Simulation summary

compound; system; theory; remark; reaction energy for dissociation at 0 K [eV]
the gas-phase dissociation PH2F⁻ → PH2 + F⁻; -; ωB97M-V//ωB97X-D3(BJ); "not checked against measurements; the ion is at best metastable"; 0.99
gas-phase dissociation (CF3)2C=CH2⁻ → (CF3)2CCH + H⁻; parent molecule: hexafluoroisobutene; ωB97M-V//ωB97X-D3(BJ); not checked against measurements; 4.53
the gas-phase dissociation Mg(O2CH)2⁺ (rearranged) → Mg(O2CH)⁺ + O2CH; -; ωB97M-V//ωB97X-D3(BJ); not checked against measurements; 2.11
the gas-phase dissociation WFCl5⁻ → WFCl4⁻ + Cl; -; ωB97M-V//ωB97X-D3(BJ); "not checked against measurements; far from the other functionals"; 3.03